According to hybrid DFT (HSE06), C1 In6 N2 (space group P1̄) has a calculated bandgap of 0.00 eV.